{"formula": "ScY3La4S8", "sg": "R-3m", "xc": "r2SCAN", "number of electrons in occupied 3p states per S atom": 4.6, "S 3p-band center vs. E_F (occupied states) [eV]": -5.04}
{"formula": "Y4RuCu2In", "sg": "R-3m", "xc": "r2SCAN", "number of electrons in occupied 4d states per Y atom": 2.1, "Y 4d-band center vs. E_F (occupied states) [eV]": -1.98, "number of electrons in occupied 4d states per Ru atom": 7.6, "Ru 4d-band center vs. E_F (occupied states) [eV]": -1.77, "number of electrons in occupied 3d states per Cu atom": 9.7, "Cu 3d-band center vs. E_F (occupied states) [eV]": -2.98}